scalar-relativistic r2SCAN predicts that the Y–Hf pair (neutral atoms, isolated) (lowest electronic state found, the interaction energy over the bare nuclei's repulsion) (remark: not checked against measurements) has a screening function (0.8 Å apart) of 0.0114, a screening function (0.9 Å apart) of 0.00785 and a screening function (1 Å apart) of 0.00544.